Simulation summary

formula & space group & method & N(E) within ~0.4 eV of E$_F$ [states/eV per atom] & spin polarization ratio near the Fermi energy [%] & maximum local spin moment [μB] \\
\hline
PdFePt$_5$ & Cm & SCAN+rVV10 & 0.973 & -14.02 & 3.397 \\